{"formula": "Pt7Ag", "sg": "Fm-3m, No. 225", "case": "neutral vacant platinum site", "xc": "r2SCAN with the RPA's correction", "energy of a vacancy of Pt with the RPA's correction [eV]": 1.25}